HSE06 run on Mg3Ga2Al in Ibam finished: electronic DOS in a window of about ±0.4 eV centered on the Fermi energy = 0.270 states/eV per atom